Q: What does HSE06 on r²SCAN geometries give for an In atom (bonded to 6 O at 2.05 to 2.37 Å) in amorphous In-Ga-Zn oxide (In:Ga:Zn = 2:3:1) (defect-free, quenched sample 6) (remark: such values missed their lab check, which had only other elements; a learned potential made the glass)?
A: The QCC C_Q for In-115 is -312 MHz.

Task: estimate the DFT (r2SCAN) result for an In atom (bonded to 5 O; 3.09 Å from the defect) at interstitial H (charge +1; as a hydroxyl; nearest metals In at 2.6 Å, In at 2.7 Å, In at 2.7 Å, In at 3.0 Å and In at 3.1 Å) in non-crystalline In–Ga–Zn oxide with [In]:[Ga]:[Zn] = 4:1:1 (remark: such values missed their lab check, which had only other elements; a learned potential made the glass).
Answer: QCC C_Q for In-115 352 MHz and asymmetry parameter η of the electric field gradient tensor 0.10